Computed values

* reaction Ni(CH3C(O)CHC(CH2)O)(acac)* → Ni(acac)* + CH3C(O)CHC(CH2)O* on Ni/Si-terminated NiSi(010) (axes b < a < c), acac: acetylacetonate: rev-vdW-DF2 (remark: the surface itself rearranges; a lower path, on which other bonds change too, may exist) Ni-O separation at the saddle point for the dissociating bond 2.08 Å, ν_imag of the transition state (magnitude, slab frozen) 95 cm^-1, net atomic Bader charges summed over the adsorbate in the transition state -2.21 e, ZPVE correction to the forward barrier height -0.03 eV